initially bare Si(100), with buckled dimers (p(2×2)), then modified (added HBr: 5.1 per nm²), recoil ejection of H from the surface, kick along the outward normal to the H atom, which has 1 H-Si bond to the surface and lies 1.07 Å below the highest atom, 1.18 nm² cell at 0 K, one trajectory after a recoil of 3.932 eV by r2SCAN molecular dynamics → rise of the H (at 84.98 fs) 3.52 Å, rise of the H (at 96.96 fs) 4.01 Å
AlN(10-10) fully terminated with OH on the top Al atoms and H on the top N atoms, one per atom, recoil ejection of H from the surface, 6.419 eV primary knock-on atom H in the topmost position, 1 H–O bond to the slab, directed along the normal toward vacuum, 0.93 nm² cell, 0 K, one simulation by r2SCAN molecular dynamics → rise of the H (at 1.61 fs) 0.53 Å, rise of the H (at 3.69 fs) 1.03 Å, rise of the H (at 7.36 fs) 1.51 Å, rise of the H (at 15.4 fs) 2.05 Å, rise of the H (at 23.04 fs) 2.50 Å, rise of the H (at 32.24 fs) 3.04 Å